First-principles data

formula	space group	system	functional	remark	result
substitutional O at the Ti site 0.2 Å below the Si/Ti-terminated Ti<sub>5</sub>Si<sub>3</sub>(0001) surface	-	off-site relaxation of O	rev-vdW-DF2	this method missed its lab check on pure metals	E<sub>f</sub>(O_Ti) referenced to H<sub>2</sub>O(g) − H<sub>2</sub>(g) and solid Ti -1.63 eV
aqueous cleavage of the Hf-O bond of Hf(OH)3-OZr(OH)3 (a cluster model of doped or mixed HfO2) by H2O2 (keeping its O-O bond)	-	1 M etchant, 3 more waters treated explicitly, bond from the metal to the incoming group forms first	ωB97M-V/C-PCM//B3LYP-D4	this method missed its lab check; includes the metal's uptake of water; the metal may hold too few waters; forms with a further bridge, which can be much lower, were left out	free energy of intermediate 3 with respect to the isolated reactants at 25 °C (bond not yet cleaved, metal bearing a new group other than water) -116.3 kJ mol⁻¹; free energy of TS4 (2 hydrogen transfers) relative to the isolated reactants at 25 °C -62.7 kJ mol⁻¹; Gibbs energy of the fourth intermediate relative to the separated reactants (with the bond whole and a new group other than water on the metal, 25 °C) -60.5 kJ/mol; relative Gibbs energy of transition state 5 (Hf–O scission, 25 °C, separated reactants = 0) -56.5 kJ mol⁻¹; ΔG<sub>PC</sub> relative to isolated reactants (T = 25 °C) -84.9 kJ mol⁻¹
Rh2As	Fm-3m	-	r2SCAN meta-GGA	not checked against measurements	S<sub>F</sub>, summed over both spins 29.6 Å⁻²; average Fermi velocity 8.40 ×10⁵ m/s; density of states at the Fermi level 0.342 states/(eV atom)
OH-terminated α-cristobalite SiO<sub>2</sub>(101), 4.9 single SiOH/nm²	-	reaction O-H* + SiMe3(NEt2) → O-SiMe3* + HNEt2 (first ligand exchange), 1.63 nm² simulation cell	ωB97M-V//r²SCAN+rVV10	r2SCAN+rVV10 missed its lab check on barriers; the saddle covers only part of the step	E<sub>a</sub> from the adsorbed state 0.54 eV; energy of the transition state above the separated reactants -0.45 eV; reverse barrier from the adsorbed products 1.03 eV; overall energy barrier including desorption (largest rise from any state to a later one) 0.54 eV
S solute at the CSL-matched Mo(110)‖Ru(0001) interface	-	Γ = 1/1.05 atoms/nm², 15:16 interface supercell, twisted by 24.7°, Ru lattice strained 3% and 0.9%	r2SCAN meta-GGA	this method missed its lab check; an idealized interface, with no sites tried inside the Ru	free-surface minus interface segregation energy per solute atom (Rice-Wang, negative = embrittling), with the solute on the Ru fracture surface -2.92 eV; segregation-induced change in ideal work of fracture per unit area, solute ending up on the Ru fracture surface -0.44 J m⁻²
free-standing (011) slab of nonpolar orthorhombic (Pbcn) ZrO<sub>2</sub> with 5 cation layers	-	hkl relative to a 5.0 Å × 5.6 Å × 5.2 Å cell, unpassivated	HSE06 on r²SCAN+rVV10 geometries	not checked against measurements	polymorph energy of the bulk from which the slab was cut, measured from the monoclinic (P21/c) bulk 112.1 meV per cation
Si vacancy near the interface of SiO2 on 4H-SiC(11-20)	-	in 4H-SiC, 6.8 Å from interface 2, site coordinated by 4 C	HSE06 hybrid DFT	one site in one model; this method missed its lab check	isotropic C-13 hyperfine coupling of the atom with the most spin at charge state -3 125.5 MHz
CuPd	Pm-3m	slip by 1/2[1-11] on (110)	PBEsol on r²SCAN geometries	not checked against measurements	unstable stacking-fault energy, also relaxed sideways 474 mJ/m²
amorphous indium gallium oxide with an atomic In:Ga ratio of 1:1	-	O atom (bonded to 1 In and 2 Ga at 1.86 to 2.10 Å), no defects, quench #3	r²SCAN with semicore states	such values missed their lab check; a learned potential made the glass	nuclear quadrupole coupling constant C_Q of ¹⁷O 4.64 MHz
water-induced rupture of the Si–Si bond in the model SiGe cluster Si(GeH<sub>3</sub>)(SiH<sub>3</sub>)(OH)-SiH<sub>3</sub> in aqueous medium	-	+3 explicit H2O, pure H2O, direct, no adduct	ωB97M-V/SMD//B3LYP-D4	this method missed its lab check	G<sub>rel</sub> of the reactant complex (RC) at 25 °C, with the infinitely separated reactants set to zero 11.9 kJ mol⁻¹; G(TS1) − G(separated reactants) for Si–O formation, Si–Si cleavage and H transfer at 25 °C 108.0 kJ mol⁻¹; Gibbs free energy of the intermediate (bond cleaved, new group on the central atom) relative to the separated reactants at 25 °C 95.6 kJ mol⁻¹; ΔG of TS2 vs. separated reactants (H transfer, 25 °C) 97.8 kJ mol⁻¹; ΔG<sub>PC</sub> relative to isolated reactants (T = 25 °C) -76.3 kJ mol⁻¹
gaseous Ti(vinyl)Cl3	-	name: trichloro(vinyl)titanium	ωB97M-V without VV10//ωB97X-D3(BJ)	not checked against measurements	mean static electronic polarisability 15.8 Å3
gas-phase dissociative ionization e⁻ + AcOEt → CH3CHOC(O)CH3 + H⁺ + 2 e⁻	-	parent molecule: ethyl acetate	B2GP-PLYP-D3(BJ)//ωB97X-D3(BJ)	this method's mean absolute error is over its lab check's limit	thermochemical onset at 0 K 17.62 eV